According to DFT-HSE06, cubic Fr2LiCeI6 (Fm-3m, no. 225) has a calculated band gap of 4.06 eV.
At the DFT-r2SCAN level, monoclinic La2NS (C2/m, no. 12) shows an energy of formation of -1.92 eV/atom.
According to DFT-r2SCAN, Ba8SnGe2 (C2/m) has a calculated band gap of 0.00 eV.
At the DFT-r2SCAN level, hexagonal Sc3Zr3FeSb2 (P-62m, no. 189) shows an electrons per atom (filled shells, Sc 3d) of 1.9, a band centre from the Fermi level (filled shells, Sc 3d) of -1.49 eV, an electrons per atom (filled shells, Zr 4d) of 3.2, a band centre from the Fermi level (filled shells, Zr 4d) of -1.64 eV, an electrons per atom (filled shells, Fe 3d) of 6.8 and a band centre from the Fermi level (filled shells, Fe 3d) of -2.48 eV.
At the DFT-r2SCAN level, triclinic LiGdW2O8 (P-1, no. 2) shows a magnetisation of 0.54 T.
According to DFT-r2SCAN, tetragonal VIr2Pt (P4/mmm, no. 123) has an energy of formation of -0.49 eV/atom.
According to DFT-r2SCAN, cubic MoCr2 (Fd-3m, no. 227) (remark: metallic, and in good metals electrons carry most of the heat) has a bulk over shear modulus of 4.54, a longitudinal sound speed of 6.42 km/s, a transverse sound speed of 2.65 km/s, a mean sound speed of 3.00 km/s, a Debye temperature of 380 K and a minimum lattice thermal conductivity of 1.2 W/(m K).
At the DFT-r2SCAN level, rhombohedral Mg4TaNb3N8 (R-3m, no. 166) shows a width of hyperbolic range of 0.80 eV and a mean interband ε2 from 800 to 2500 nm of 0.54.
At the DFT-r2SCAN level, tetragonal Ba2Ag4In3Ga (P-4m2, no. 115) shows a colour CIELAB (L*) of 87, a colour CIELAB (a*) of -2, a colour CIELAB (b*) of 8 and a colour CIELAB (C*) of 8.
At the DFT-r2SCAN level, tetragonal YInSn2 (P4/mmm, no. 123) shows a colour CIELAB (L*) of 88, a colour CIELAB (a*) of 1, a colour CIELAB (b*) of 2 and a colour CIELAB (C*) of 3.
According to r2SCAN+U+rVV10, orthorhombic Na2VBr4 (Cmmm, no. 65) has an other spins edge below the valence band top of 1.70 eV and an other spins edge above the conduction band bottom of 0.74 eV.
At the DFT-r2SCAN level, trigonal EuGeSbO6 (P312, no. 149) shows an energy of formation of -2.16 eV/atom.
At the r2SCAN+rVV10 level, triclinic C17H12N2O (P-1, no. 2) shows a distance to the next valence band of 0.19 eV.
According to DFT-r2SCAN, cubic CoNiZnGa (F-43m, no. 216) has an interband ε2 (0.5 eV) of 26, an interband ε2 (0.75 eV) of 17, an interband ε2 (1 eV) of 21, an interband ε2 (1.25 eV) of 28, an interband ε2 (1.5 eV) of 28 and an interband ε2 (2 eV) of 17.
According to DFT-r2SCAN, monoclinic Rh2IrSn4 (C2/m, no. 12) has an elastic constant (C46) of 4.6 GPa.
According to r2SCAN+rVV10 shifted to the HSE06 gap, trigonal HgGaSeCl (P3m1, no. 156) has a refractive index at 589 nm (across c) of 2.77 and a refractive index at 589 nm (along c) of 2.59.
According to DFT-r2SCAN, Pd8SnAs2 (P-1) has a field gradient Vzz (Sn) of 16.4 ×10²¹ V/m², a field gradient's asymmetry (Sn) of 0.37, a field gradient Vzz (As) of -5.74 ×10²¹ V/m², a field gradient's asymmetry (As) of 0.07, a quadrupole coupling size (As) of 43.1 MHz and a highest NQR line (As) of 21.6 MHz.
According to DFT-r2SCAN, monoclinic PaU2PuAs4 (P2/m, no. 10) has a site moments (Pa) of 0.82 μB and a site moments (Pu) of 4.92 μB.
At the r2SCAN+rVV10 level, triclinic C12H20CuN12Na2O18 (P-1, no. 2) shows an elastic constant (C11) of 29.1 GPa, an elastic constant (C12) of 19.5 GPa, an elastic constant (C13) of 21.5 GPa, an elastic constant (C22) of 90.2 GPa, an elastic constant (C23) of 42.2 GPa and an elastic constant (C33) of 64.7 GPa.
At the r2SCAN shifted to the HSE06 gap + spin-orbit coupling level, trigonal HgAlTeI (P3m1, no. 156) shows a refractive index at long wavelengths of 2.48, an electronic permittivity of 6.13, a refractive index at 589 nm of 2.73, a birefringence at long wavelengths of 0.105, a birefringence at 589 nm of 0.131 and an onset of direct absorption at 1 per μm of 2.57 eV.
According to r2SCAN+rVV10 shifted to the HSE06 gap, tetragonal RbLuSe4 (P4/nbm, no. 125) has a calculated onset above band gap of 1.35 eV, an onset of direct absorption at 10 per μm of 2.73 eV, a direct absorption at 589 nm of 0.00 per μm and an efficiency of an ideal solar cell 0.5 μm thick by direct absorption of 5.0 %.
According to r2SCAN+U+rVV10, cubic Fr2MoI6 (Fm-3m, no. 225) has a sizes of spin moments (with spin-orbit coupling, Mo) of 2.50 μB.
According to r2SCAN shifted to the HSE06 gap, monoclinic AgCuGeSe3 (Cc, no. 9) has a calculated onset above band gap of 0.00 eV, an onset of direct absorption at 10 per μm of 0.92 eV, a direct absorption at 589 nm of 26 per μm and an efficiency of an ideal solar cell 0.5 μm thick by direct absorption of 12.4 %.
At the r2SCAN+U level, orthorhombic MgNiFeO(PO4)2 (Pnma, no. 62) shows a field gradient Vzz (Mg) of 0.75 ×10²¹ V/m², a field gradient's asymmetry (Mg) of 0.76, a quadrupole coupling size (Mg) of 3.63 MHz, a highest NQR line (Mg) of 0.999 MHz, a field gradient Vzz (Ni) of 4.38 ×10²¹ V/m² and a field gradient's asymmetry (Ni) of 0.54.